First-principles data

crystal; case; functional; remark; result
amorphous In-Ga-Zn oxide (In:Ga:Zn = 4:1:1); "O atom (bonded to 1 In, 1 Ga and 1 Zn; 1.88 Å from the defect) at interstitial H (charge -1; as a hydroxyl; nearest metals Zn at 2.2 Å, In at 2.4 Å, In at 2.6 Å, Ga at 2.7 Å and Zn at 3.2 Å)"; HSE06 on r2SCAN geometries; "such values missed their lab check; a learned potential made the glass; the structure isn't a minimum in HSE06; metals trap two of the electrons, and in HSE06 such forms are almost never as stable as charge +1; includes a lasting rearrangement of the glass"; ¹⁷O quadrupole coupling constant (C_Q) 5.66 MHz
amorphous phase of In-Ga-Zn-O with 1:1:2 cation stoichiometry; O atom (bonded to 1 Ga and 3 Zn at 1.90 to 2.04 Å), pristine, quenched model 4; LAK on r2SCAN geometries; "such values missed their lab check; a learned potential made the glass"; ¹⁷O quadrupole coupling constant (C_Q) -3.08 MHz
a-InGaZnO4 (low density, 5.24 g/cc); "O atom (bonded to 2 In and 2 Ga; 3.05 Å from the defect) at interstitial H (charge -1; as H on metal; nearest metals In at 1.7 Å, Ga at 3.1 Å, Ga at 3.5 Å, Zn at 3.7 Å and Ga at 3.7 Å)"; HSE06 on r2SCAN geometries; "such values missed their lab check; a learned potential made the glass; usually not the lowest form at this charge"; ¹⁷O quadrupole coupling constant (C_Q) -2.73 MHz
amorphous Ga-Zn oxide (Ga:Zn = 1:2); "O atom (bonded to 1 Ga and 2 Zn; 3.66 Å from the defect) at interstitial H (charge -1; as a hydroxyl; nearest metals Zn at 2.3 Å, Zn at 2.4 Å, Ga at 2.6 Å, Ga at 2.6 Å and Ga at 2.9 Å)"; DFT-r2SCAN; "such values missed their lab check; a learned potential made the glass; metals trap two of the electrons, and in HSE06 such forms are almost never as stable as charge +1"; "¹⁷O quadrupole coupling constant (C_Q) 4.81 MHz; ηQ 0.17"
amorphous In-Ga-Zn oxide (In:Ga:Zn = 5:1:3); O atom (bonded to 3 In and 1 Zn at 2.06 to 2.27 Å), defect-free, quenched sample 3; DFT-r2SCAN; "such values missed their lab check; a learned potential made the glass"; "¹⁷O quadrupole coupling constant (C_Q) 2.50 MHz; ηQ 0.84"